Computed values

We ran PBEsol on ThZr2O6 (C2/m) and found that its calculated band gap is 4.39 eV.